Simulation summary

## LiPbSeI (space group R3m)
AM05 results
remark: doubtful: it includes the strain energy of another functional's geometry
ΔH<sub>f</sub>: -0.86 eV per atom

## Hg<sub>3</sub>MgS<sub>2</sub>Se<sub>2</sub> (space group Cmm2)
r2SCAN results
conduction-band effective mass: 0.06 m_e

## molybdenum tetraphosphide (space group C2/c)
TM results
DOS near E<sub>F</sub> (about ±0.2 eV): 0.072 states/eV per atom

## GaAl<sub>2</sub>BSb<sub>4</sub> (space group Pm)
r²SCAN+SOC results
orientationally averaged effective hole mass (harmonic average): 0.118 m_e
E<sub>mix</sub> (ref. GaAl<sub>3</sub>Sb<sub>4</sub> and GaB<sub>3</sub>Sb<sub>4</sub>, both Pmm2): 61.40 meV/atom

## CsLiGeF<sub>6</sub> (space group P312)
WC results
ΔH<sub>f</sub>: -2.76 eV per atom

## GeAs<sub>2</sub>STe<sub>3</sub> (space group R3m)
rev-vdW-DF2 results
ΔH<sub>f</sub>: -0.15 eV per atom

## LaZn<sub>5</sub>P (space group P4/mmm)
PET-OMat-S (machine-learned potential) results
volume: 20.4 Å^3/atom

## V<sub>4</sub>CrFe (space group P4/mmm), (001) biaxial strain, ε<sub>∥</sub> = +2%, ε<sub>⊥</sub> = 0
r2SCAN results
DOS near E<sub>F</sub> (about ±0.2 eV): 0.687 states/eV per atom
strain energy per atom: 16.27 meV/atom
average in-plane stress (σ<sub>xx</sub> + σ<sub>yy</sub>)/2 (tensile > 0): 10.08 GPa

## NbPt<sub>3</sub> (space group P6<sub>3</sub>/mmc)
MACE-MPA-0 (machine-learned potential) results
ΔH<sub>f</sub>: -0.66 eV per atom

## ScYTa<sub>2</sub>O<sub>8</sub> (space group P2)
MACE-MPA-0+D3(BJ) (machine-learned potential) results
G<sub>Hill</sub>: 35.12 GPa
modulus of elasticity (Hill average): 96.83 GPa
isotropic Poisson ratio (VRH): 0.379
longitudinal wave speed c<sub>L</sub> in a polycrystal: 5.069 km/s
shear sound speed (polycrystalline): 2.239 km/s
Debye temperature derived from elastic moduli: 325.8 K

## SnGe<sub>6</sub>Si (space group I-4), +2% (001) biaxial strain
mBJ results
calculated band-gap energy: 0.47 eV

## SrMgO<sub>2</sub> (space group P4/nmm)
HSE06 results
calculated minimum vertical band gap: 5.011 eV